DFT results

## C24H28Nd2O26 [P-1], (110) surface, ending in O (out of 4 O) over 3 H (out of CH4O), CHO (out of CH4O), 3 O (out of 4 O) and H, from the bulk band edges
r2SCAN+rVV10 results
remark: 4f levels left out
ionization potential (IP): 5.3 eV

## ordered Sr$_{0.5}$Ca$_{0.5}$O$_{2}$ [C2/m], (001)-oriented surface, top layer O, then Sr, from the bulk band edges
r2SCAN meta-GGA results
ionization potential (IP): 4.3 eV

## Y$_{2}$SiO$_{4}$S [Pbcm], (010)-oriented surface, top layer Y, then 2 O, from the bulk band edges
HSE06 hybrid DFT results
ionization potential (IP): 4.9 eV

## alpha-lanthanum(III) sulfide, (100)-oriented surface, top layer S, then S and LaS, from the bulk band edges
HSE06 hybrid DFT results
ionization potential (IP): 6.4 eV

## Sc$_{3}$WO$_{7}$ [C222$_{1}$], (110)-oriented surface, top layer half a plane of O, then 2 O, O, Sc$_{2}$W$_{2}$, O, 2 O, 2 O and 2 O, from the bulk band edges
HSE06 hybrid DFT results
ionization potential (IP): 5.7 eV

## Ba$_{2}$Mg(BO$_{3}$)$_{2}$ [R$\bar{3}$m], (01$\bar{1}$5)-oriented surface, top layer O, then 2 O, from the bulk band edges
r2SCAN meta-GGA results
ionization potential (IP): 5.1 eV

## BaCuTaSe4 [P21/m], (102) surface, ending in Se (out of 3 Se) over Cu, Ta, Ba, Se, 2 Se (out of 3 Se) and 3 Se, from the bulk band edges
HSE06 hybrid DFT results
ionization potential (IP): 5.3 eV

## NiS3O9 [Cc], (010) surface, ending in half a plane of Ni over O, from the bulk band edges
HSE06 hybrid DFT results
ionization potential (IP): 9.5 eV

## ordered Mg$_{0.75}$Hg$_{0.25}$Se [P$\bar{4}$3m], (100)-oriented surface, top layer Mg (out of MgHg), then 2 Se, from the bulk band edges
r2SCAN+rVV10 results
ionization potential (IP): 5.9 eV

## Ca2SnS4 [Pnma], (100) surface, ending in Ca over 2 S, from the bulk band edges
r2SCAN+rVV10 results
ionization potential (IP): 6.8 eV

## BiMnSnO6 [P42nm], (210) surface, ending in 4 O over O, BiMnSnO (out of BiMnSnO2) and 3 O, from the bulk band edges
HSE06 hybrid DFT results
ionization potential (IP): 6.9 eV

## BaMn2O3 [Immm], (010) surface, ending in BaMn2O3 over BaMn2O3, from the bulk band edges
HSE06 hybrid DFT results
ionization potential (IP): 4.1 eV